Calculated properties

adsorbate-free Si(001)-(2×1) strained biaxially by +1.5% in the surface plane, neutral Al atom on Si's site, cell cross-section 2.44 nm² parallel to the surface by RPBE//r2SCAN+rVV10 (remark: r2SCAN+rVV10 missed its lab check; a bare dimer is flat rather than buckled in some state; may include the trapping of the dopant's carrier; on this stretched face a flat dimer may be lower) => segregation energy from the ninth atomic layer to the top atomic layer (negative if favourable) -1.11 eV, segregation energy from the ninth atomic layer to the second atomic layer (negative if favourable) -0.62 eV, segregation energy from the ninth atomic layer to the third atomic layer (between the dimer rows) (negative if favourable) -0.27 eV, segregation energy from the ninth atomic layer to the third atomic layer (under a dimer row) (negative if favourable) -0.70 eV, segregation energy from the ninth atomic layer to the fourth atomic layer (between the dimer rows) (negative if favourable) -0.28 eV, segregation energy from the ninth atomic layer to the sixth atomic layer (negative if favourable) -0.06 eV
clean Si(001)-2×1 (4-dimer supercell), neutral In atom on Si's site, cell cross-section 1.18 nm² parallel to the surface by HSE06-D3(BJ)//r2SCAN+rVV10 (remark: r2SCAN+rVV10 missed its lab check; its electronic state is in doubt; may include the trapping of the dopant's carrier) => segregation energy from the ninth atomic layer to the top atomic layer (negative if favourable) -1.71 eV, segregation energy from the ninth atomic layer to the second atomic layer (negative if favourable) -1.01 eV, segregation energy from the ninth atomic layer to the third atomic layer (between the dimer rows) (negative if favourable) -0.52 eV, segregation energy from the ninth atomic layer to the third atomic layer (under a dimer row) (negative if favourable) -0.92 eV, segregation energy from the ninth atomic layer to the fourth atomic layer (between the dimer rows) (negative if favourable) -0.33 eV, segregation energy from the ninth atomic layer to the fourth atomic layer (under a dimer row) (negative if favourable) -0.23 eV
(2×1) phase of H-covered Ge(001), neutral Al atom on Ge's site, cell cross-section 1.28 nm² parallel to the surface by HSE06-D3(BJ)//r2SCAN+rVV10 (remark: r2SCAN+rVV10 missed its lab check) => segregation energy from the ninth atomic layer to the top atomic layer (negative if favourable) 0.09 eV, segregation energy from the ninth atomic layer to the second atomic layer (negative if favourable) 0.09 eV, segregation energy from the ninth atomic layer to the third atomic layer (between the dimer rows) (negative if favourable) -0.20 eV, segregation energy from the ninth atomic layer to the third atomic layer (under a dimer row) (negative if favourable) 0.31 eV, segregation energy from the ninth atomic layer to the fourth atomic layer (between the dimer rows) (negative if favourable) -0.05 eV, segregation energy from the ninth atomic layer to the fourth atomic layer (under a dimer row) (negative if favourable) 0.20 eV
unpassivated, adsorbate-free Si(001) surface, 2×1, neutral Te atom on Si's site, cell cross-section 2.36 nm² parallel to the surface by HSE06-D3(BJ)//r2SCAN+rVV10 (remark: r2SCAN+rVV10 missed its lab check; a structure isn't fully relaxed; includes a rearrangement of the surface; its electronic state is in doubt; may include the trapping of the dopant's carrier) => segregation energy from the ninth atomic layer to the top atomic layer (negative if favourable) -3.53 eV, segregation energy from the ninth atomic layer to the third atomic layer (under a dimer row) (negative if favourable) -1.01 eV, segregation energy from the ninth atomic layer to the fourth atomic layer (under a dimer row) (negative if favourable) -1.34 eV
(2×1) phase of H-covered Ge(001), neutral Te atom on Ge's site, cell cross-section 1.28 nm² parallel to the surface by r2SCAN+rVV10 (remark: this method missed its lab check; includes a rearrangement of the surface; other bonds change too) => segregation energy from the ninth atomic layer to the top atomic layer (negative if favourable) -0.82 eV
clean Si(001)-2×1 (4-dimer supercell), neutral N atom on Si's site, cell cross-section 1.18 nm² parallel to the surface by rev-vdW-DF2//r2SCAN+rVV10 (remark: r2SCAN+rVV10 missed its lab check; includes a rearrangement of the surface) => segregation energy from the ninth atomic layer to the top atomic layer (negative if favourable) -2.14 eV, segregation energy from the ninth atomic layer to the third atomic layer (between the dimer rows) (negative if favourable) 0.11 eV, segregation energy from the ninth atomic layer to the third atomic layer (under a dimer row) (negative if favourable) -1.51 eV, segregation energy from the ninth atomic layer to the fourth atomic layer (between the dimer rows) (negative if favourable) -0.06 eV, segregation energy from the ninth atomic layer to the fourth atomic layer (under a dimer row) (negative if favourable) -1.45 eV, segregation energy from the ninth atomic layer to the sixth atomic layer (negative if favourable) -0.19 eV